DFT results

crystal & space group & functional & N(E) within ~0.2 eV of E$_F$ [states/eV per atom] & mean magnitude of the group velocity on the Fermi surface [10⁵ m/s] \\
\hline
hexagonal HfLiZn & #187 & WC+SOC & 0.603 & 3.424 \\